Computed values

MnCo2NiAl4 [Cmmm, orthorhombic], Cmmm order with 71% unlike pairs by PBEsol => calculated band-gap energy 0.00 eV